Simulation summary

When Pb_Sn in SnAg₆Sb in P4/mmm, #123 (1 of 4 replaced) is calculated with LDA (remark: doubtful: it includes the strain energy of another functional's geometry), the substitution energy is 0.33 eV. We ran r²SCAN on In_Zr in ZrRb₂Cl₄Br₂ in I4/m, #87 (1 of 4 replaced) and found that its largest local magnetic moment (spin contribution) is 0.119 μB. When the (11-20) surface of Ge9C in R3m (5.8 Å film) is calculated with r²SCAN, the electron work function is 4.56 eV. We ran AM05 on the (110) facet of Al₄Ru₅Cr in P4/mmm, #123 (film thickness 8.4 Å) and found that its electron work function is 4.61 eV. When SrCuMnTe3 in P21/m is calculated with HISS, the largest local magnetic moment (spin contribution) is 4.435 μB. We ran r²SCAN on the (110) facet of La₅SiTe₄ in I4/m, #87 (film thickness 14.2 Å) and found that its density of states within about 0.2 eV of the Fermi energy is 0.567 states/eV per atom. We ran BEEF-vdW on the (112̄0) facet of Ni₂La₂GeSi in P6̄m2, #187 (film thickness 4.1 Å) and found that its density of states within about 0.2 eV of the Fermi energy is 1.230 states/eV per atom. When the (11-20) surface of GaAl5 in P-6m2 (7.1 Å film) is calculated with HSE06 (remark: doubtful), the density of states within about 0.2 eV of the Fermi energy is 0.453 states/eV per atom. When S_N in filled beta-Mn-type Ni₂Mo₃N (1 of 4 replaced) is calculated with GGA-PBEsol, the density of states within about 0.4 eV of the Fermi energy is 0.675 states/eV per atom. We ran LDA on PtMgBaGe₂ in I4̄m2, #119 and found that its density of states within about 0.2 eV of the Fermi energy is 0.423 states/eV per atom. When AlCuBaSi₂ in I4̄m2, #119 is calculated with GGA-PBEsol, the average volume per atom is 19.2 Å3/atom. We ran r²SCAN on CuPt₃Co₂ in P4/mmm, #123 and found that its average volume per atom is 13.4 Å3/atom. When CoY₃Te in P2₁/m, #11 is calculated with HISS+SOC, the density of states within about 0.2 eV of the Fermi energy is 0.460 states/eV per atom. We ran r²SCAN on tolovkite (IrSbS) in P2₁3, #198 and found that its computed band-gap energy is 1.70 eV. When GaFeRuHf in F4̄3m, #216 is calculated with r²SCAN, the a is 6.141 Å. When the (100) facet of Ag₅Au₃ in I4̄m2, #119 (film thickness 10.2 Å) is calculated with HSE06, the computed band-gap energy is 0.00 eV.